Simulation summary

BiV5O10 (P1, no. 1)
functional: r2SCAN+U
largest local moment: 1.40 Bohr magnetons
magnetization: 0.45 T
E(lowest non-FM order) − E(FM): 4 meV per magnetic atom